- CaCuIn6 in P4/mmm, #123: r2SCAN mean Bader charge (Ca) 1.41 e, mean Bader charge (Cu) -0.42 e, mean Bader charge (In) -0.17 e
- BiAl2S4 in P4/nnc, #126: r2SCAN mean Bader charge (Bi) 1.02 e, mean Bader charge (Al) 2.34 e, mean Bader charge (S) -1.43 e
- NpPu2N3 in Immm, #71: r2SCAN mean Bader charge (Np) 1.87 e, mean Bader charge (Pu) 1.65 e, mean Bader charge (N) -1.73 e
- FeGe(BO3)2 in P-1, #2: r²SCAN+U mean Bader charge (Fe) 1.55 e, mean Bader charge (Ge) 2.61 e, mean Bader charge (B) 2.43 e, mean Bader charge (O) -1.50 e
- ScRuRhIn in Pmmm, #47: r2SCAN mean Bader charge (Sc) 1.57 e, mean Bader charge (Ru) -0.95 e, mean Bader charge (Rh) -1.02 e, mean Bader charge (In) 0.39 e
- LiErW2O8 in P2/c, #13: r2SCAN mean Bader charge (Li) 0.92 e, mean Bader charge (Er) 2.30 e, mean Bader charge (W) 3.10 e, mean Bader charge (O) -1.18 e
- Ag5Au5Zn2 in C2/m, #12: r2SCAN mean Bader charge (Ag) 0.14 e, mean Bader charge (Au) -0.36 e, mean Bader charge (Zn) 0.55 e
- Sc4SiAsS2 in P2/m, #10: r2SCAN mean Bader charge (Sc) 1.65 e, mean Bader charge (Si) -1.85 e, mean Bader charge (As) -1.73 e, mean Bader charge (S) -1.50 e
- ZrF4 in P21/c: r2SCAN mean Bader charge (Zr) 2.93 e, mean Bader charge (F) -0.73 e
- Tl2PbV3F12 in C2/m: r²SCAN+U mean Bader charge (Tl) 0.90 e, mean Bader charge (Pb) 1.64 e, mean Bader charge (V) 1.97 e, mean Bader charge (F) -0.78 e
- Cu13Si2 in P-1: r2SCAN mean Bader charge (Cu) -0.01 e, mean Bader charge (Si) 0.07 e
- AuGeSb in C2, #5: r²SCAN+rVV10 mean Bader charge (Au) -0.53 e, mean Bader charge (Ge) 0.28 e, mean Bader charge (Sb) 0.25 e